With r²SCAN+rVV10, we obtain for AmCoCsSe3 (space group Cmcm) a quadrupole coupling size (Co) of 24.6 MHz and a highest NQR line (Co) of 4.90 MHz.
Calculations on ordered Na1.5Li0.5TiO3 (space group C2/m) with r2SCAN yield a quadrupole coupling size (Ti) of 7.39 MHz and a highest NQR line (Ti) of 1.58 MHz.
Calculations on piemontite (Al2Ca2HMnO13Si3) with r²SCAN+U yield a quadrupole coupling size (H) of 0.261 MHz and a highest NQR line (H) of 0.198 MHz.
Calculations on Gd2O5Zr (space group Cmcm) with r2SCAN yield a quadrupole coupling size (Zr) of 36.4 MHz and a highest NQR line (Zr) of 9.63 MHz.
Calculations on Hf2IrMo (space group P4/mmm) with r2SCAN yield a quadrupole coupling size (Mo) of 3.48 MHz and a highest NQR line (Mo) of 1.04 MHz.
Calculations on As3Ba6Br2I (space group C2/m) with r²SCAN+rVV10 yield a quadrupole coupling size (Br) of 10.7 MHz and a highest NQR line (Br) of 5.41 MHz.
Calculations on MnPt2Zn (space group P4/mmm) with r2SCAN yield a quadrupole coupling size (Zn) of 3.37 MHz and a highest NQR line (Zn) of 1.01 MHz.
With r2SCAN, we obtain for barium cuprate (BaCuO2) (space group Cmcm) a quadrupole coupling size (Cu) of 10.6 MHz, a highest NQR line (Cu) of 5.69 MHz, a field gradient Vzz (O) of -7.82 ×10²¹ V/m², a field gradient's asymmetry (O) of 0.30, a quadrupole coupling size (O) of 4.84 MHz and a highest NQR line (O) of 1.43 MHz.
Calculations on C14H26N2O12Zn (space group P-1) with r²SCAN+rVV10 yield a quadrupole coupling size (Zn) of 11.7 MHz and a highest NQR line (Zn) of 3.29 MHz.